Computed values

r2SCAN+rVV10 run on orthorhombic S4TiTl2 (Pbca, #61) finished: electron band mass = 3.10 m0